First-principles data

At the DFT (LDA) level, ZrO2 (polar orthorhombic, Pca2_1) co-doped with Y on 3.12% and Gd on 3.12% of cation sites, with charge-compensating vacancies on 1.56% of the O sublattice (0 GPa, Zr30YGdO63 quasirandom supercell, single configuration) shows an average clamped static dielectric constant of 25.0, an ε_11^S (static, a = long axis) of 21.2, a constant-strain static dielectric constant, b-axis component of 26.3 and a static dielectric constant parallel to the polarization axis c at constant strain of 27.7.

At the DFT (LDA) level, tetragonal (P42/nmc) ZrO2 with Ga on 9.38% of the cation sites and V on 9.38% of the cation sites (stress-free, one quasi-random Zr26Ga3V3O64 cell) (remark: the same calculation in r2SCAN+rVV10 missed its lab check; the tetragonal cell is distorted, and is tetragonal only on average; functionals disagree widely) shows an average clamped static dielectric constant of 50.9, a minimum principal value of the static relative permittivity tensor at fixed strain of 20.8, an intermediate principal value of the clamped static dielectric tensor of 38.5 and a maximum principal static dielectric constant, strain-clamped of 93.6.

At the r²SCAN+rVV10 with PBEsol's Born charges and ε∞ level, (Y, Ta) co-doped BaZrO3 perovskite (1 Y and 1 Ta on Zr sites per 8 f.u.) (lowest-energy ordering found, zero-stress cell, space group P4/m, pseudocubic lattice parameters a ≤ b ≤ c, single domain at 0 K under fixed strain) (remark: this method missed its lab check) shows an average static dielectric constant of 57.3, a static dielectric constant ε_0 in the a direction of 64.1, a b-axis static k value of 64.1 and a c-axis static κ of 43.7.

According to DFT (LDA), a Ruddlesden-Popper Sr5Ti4O13 supercell (2 f.u.) in which Ca replaces 2 of the Sr atoms (lowest arrangement found, stress-free, space group Cc, the ideal Ruddlesden-Popper cell's axes a ≤ b, single domain at 0 K and fixed strain) (remark: the same calculation in r2SCAN+rVV10 missed its lab check; functionals disagree over twofold along one direction; the cell is polar, so this may be a frozen ferroelectric's response) has an average static dielectric constant of 122, a static dielectric constant ε_0 in the a direction of 161, a b-axis static k value of 161 and a c-axis static κ of 43.9.